With r2SCAN+rVV10, we obtain for a neutral O vacancy defect in CsAuO [I4/mmm] (O-rich regime) a defect formation energy (no ionic relaxation) of 3.35 eV and a change in net magnetic moment of 0.0 μ_B. With r2SCAN+rVV10, we obtain for a neutral Se vacancy defect in nevskite (bismuth monoselenide) [P3̄m1] (Wyckoff 2d, x = 1/3, y = 2/3, z = 0.06, selenium-rich growth) a defect formation energy (no ionic relaxation) of 2.10 eV. Calculations on a neutral F vacancy defect in PdAu₂F₈ [P2₁/c] (4e site (0.46, 0.73, 0.18), under F-rich conditions) with DFT (r2SCAN) yield a defect formation energy (no ionic relaxation) of 2.91 eV and a change in net magnetic moment of 1 μ_B. With DFT (r2SCAN), we obtain for a neutral Sn vacancy in Sc12Fe6Sn [Im-3] (Sn-rich) a defect formation energy (no ionic relaxation) of 4.21 eV and a change in net magnetic moment of -1.5 μ_B. Calculations on a neutral O vacancy in SnWO4 [Pnna] (site 8e at 0.1 0.1 0.9, O-rich) with DFT (r2SCAN) yield a defect formation energy (no ionic relaxation) of 5.34 eV. With DFT (r2SCAN), we obtain for a neutral P vacancy defect in KSb(PO₄)₂ [R3̄] (P-rich regime) a defect formation energy (no ionic relaxation) of 15.76 eV and a change in net magnetic moment of 1 μ_B. Calculations on a neutral O vacancy defect in molybdenum trioxide [Cmcm] (4c site (0, 0.22, 0.25), under O-rich conditions) with r2SCAN+rVV10 (remark: Another defect let the crystal relax to a form that is 9 meV per atom lower, so the crystal is unstable at 0 K, and these numbers are for the undistorted form) yield a defect formation energy (no ionic relaxation) of 3.79 eV and a change in net magnetic moment of 0.0 μ_B. Calculations on a neutral Cu vacancy defect in MgCuAl₄ [Cmcm] (Cu-rich regime) with DFT (r2SCAN) yield a defect formation energy (no ionic relaxation) of 1.23 eV and a change in net magnetic moment of 0.0 μ_B. Calculations on a neutral Ge vacancy in MnFe6Ge6 [P6/mmm] (site 2c at 1/3 2/3 0, Ge-rich) with DFT (r2SCAN) (remark: ends as Mn on Ge's site beside a vacancy of Mn) yield a defect formation energy (no ionic relaxation) of 1.75 eV and a change in net magnetic moment of -0.3 μ_B. With DFT (r2SCAN), we obtain for a neutral P vacancy in ScFe4P2 [P42/mnm] (P-rich) a defect formation energy (no ionic relaxation) of 3.56 eV and a change in net magnetic moment of -0.2 μ_B. With r2SCAN+U, we obtain for a neutral Ni vacancy in Sr3NiRhO6 [R-3c] (Ni-rich) a defect formation energy (no ionic relaxation) of 3.44 eV and a change in net magnetic moment of -4 μ_B. Calculations on a neutral Co vacancy defect in CaCoSi [P4/nmm] (Co-rich regime) with r2SCAN+rVV10 yield a defect formation energy (no ionic relaxation) of 2.09 eV and a change in net magnetic moment of 0.0 μ_B. Calculations on a neutral O vacancy defect in lanthanum oxysulfate [C2/c] (8f (0.09, 0.37, 0.79), under oxygen-rich growth conditions) with DFT (r2SCAN) yield a defect formation energy (no ionic relaxation) of 3.43 eV and a change in net magnetic moment of 0.0 μ_B. Calculations on a neutral Al vacancy defect in ordered Ga₀.₁₂₅Al₀.₈₇₅N [Cm] (4b site (0.33, 0.25, 0.17), under Al-rich conditions) with DFT (r2SCAN) yield a defect formation energy (no ionic relaxation) of 10.23 eV and a change in net magnetic moment of 3 μ_B. Calculations on a neutral Ga vacancy defect in YPd₂Ga [Pnma] (Ga-rich regime) with DFT (r2SCAN) yield a defect formation energy (no ionic relaxation) of 2.35 eV and a change in net magnetic moment of 0.0 μ_B. Calculations on a neutral Ge vacancy in Er4Rh7Ge6 [Im-3m] (Ge-rich) with DFT (r2SCAN) yield a defect formation energy (no ionic relaxation) of 3.08 eV and a change in total magnetic moment excluding 4f moments of 0.0 μ_B. Calculations on a neutral Ba vacancy defect in C₂H₆BaN₈O₄ [C2/c] (Ba-rich regime) with r2SCAN+rVV10 yield a defect formation energy (no ionic relaxation) of 12.22 eV and a change in net magnetic moment of 2 μ_B. With DFT (r2SCAN), we obtain for a neutral Ti vacancy defect in Ruddlesden–Popper NaPrTiO₄ (Ti-rich regime) a defect formation energy (no ionic relaxation) of 16.99 eV and a change in total magnetic moment excluding 4f moments of 2 μ_B. Calculations on a neutral Te vacancy in Sr4Te3S [P2/c] (site 2f at 0.5 0.87 0.25, Te-rich) with r2SCAN+rVV10 yield a defect formation energy (no ionic relaxation) of 4.62 eV and a change in net magnetic moment of 0.0 μ_B. With DFT (r2SCAN), we obtain for a neutral Si vacancy defect in CoNi₃Si₄ [P2₁/m] (2e site (0.18, 0.25, 0.46), under Si-rich conditions) a defect formation energy (no ionic relaxation) of 2.32 eV and a change in net magnetic moment of 0.0 μ_B. Calculations on a neutral Ba vacancy defect in barium magnesium fluoride [Cmc2₁] (Ba-rich regime) with DFT (r2SCAN) yield a defect formation energy (no ionic relaxation) of 15.56 eV and a change in net magnetic moment of 2 μ_B. With DFT (r2SCAN), we obtain for a neutral Te vacancy defect in orthorhombic ruthenium ditelluride (Te-rich regime) a defect formation energy (no ionic relaxation) of 3.95 eV and a change in net magnetic moment of 0.0 μ_B. Calculations on a neutral Cd vacancy defect in ordered Cd₀.₈₇₅Zn₀.₁₂₅Te [F4̄3m] (Wyckoff position 4a at (0, 0, 0), Cd-rich limit) with r2SCAN+rVV10 yield a defect formation energy (no ionic relaxation) of 3.20 eV and a change in net magnetic moment of 0.0 μ_B. Calculations on a neutral Sb vacancy in Sb2O3 [Pccn] (Sb-rich) with DFT (r2SCAN) yield a defect formation energy (no ionic relaxation) of 8.10 eV and a change in net magnetic moment of 1 μ_B. With DFT (r2SCAN), we obtain for a neutral O vacancy in Mg15ZnO16 [P4/mmm] (site 4k at 0.25 0.25 0.5, O-rich) a defect formation energy (no ionic relaxation) of 6.90 eV and a change in net magnetic moment of 0.0 μ_B. With DFT (r2SCAN), we obtain for a neutral Cu vacancy in 2H-CuAlO2 [P63/mmc] (Cu-rich) a defect formation energy (no ionic relaxation) of 1.50 eV and a change in net magnetic moment of 1 μ_B. With DFT (r2SCAN), we obtain for a neutral Nb vacancy in M-Nb2O5 [I4/mmm] (site 8i at 0.4 0 0, Nb-rich) a defect formation energy (no ionic relaxation) of 17.38 eV and a change in net magnetic moment of 3 μ_B. Calculations on a neutral Sc vacancy defect in ScFeSi [Pnma] (Sc-rich regime) with DFT (r2SCAN) yield a defect formation energy (no ionic relaxation) of 3.86 eV and a change in net magnetic moment of 1 μ_B. Calculations on a neutral Se vacancy defect in BaSiB₂Se₆ [P1] (Wyckoff position 1a at (0.13, 0.32, 0.55), Se-rich limit) with DFT (r2SCAN) yield a defect formation energy (no ionic relaxation) of 3.06 eV and a change in net magnetic moment of 0.0 μ_B. With r2SCAN+rVV10, we obtain for a neutral As vacancy in HgSbAs [R3m] (As-rich) a defect formation energy (no ionic relaxation) of 1.36 eV. With DFT (r2SCAN), we obtain for a neutral Y vacancy defect in Y₅Ru₂ [C2/c] (8f (0.22, 0.08, 0.32), under yttrium-rich growth conditions) a defect formation energy (no ionic relaxation) of 2.97 eV and a change in net magnetic moment of 0.0 μ_B. With DFT (r2SCAN), we obtain for a neutral O vacancy defect in α-boron oxide (site 3a at 0.84 0 1/3, O-rich) a defect formation energy (no ionic relaxation) of 7.42 eV and a change in net magnetic moment of 0.0 μ_B.